At the r2SCAN meta-GGA level, NbMo3S4Se4 (space group P3m1) (remark: doubtful: it includes the strain energy of another functional's geometry) shows an E$_{form}$ of -0.9 eV atom⁻¹.
According to DFT (PBE), monoclinic LiAlSbNbO$_{6}$ (space group Pm) (remark: doubtful: it includes the strain energy of another functional's geometry) has an E$_{form}$ of -2.3 eV atom⁻¹.